Computed values

Fe1 Pt5 V2 (Cmmm, No. 65) / DFT-PBEsol (remark: doubtful) / calculated VBM–CBM gap: 0.00 eV
Br5 Cs2 Mo1 O1 (I4mm, No. 107) / ωB97X / magnetic moment: 0.11 μB per atom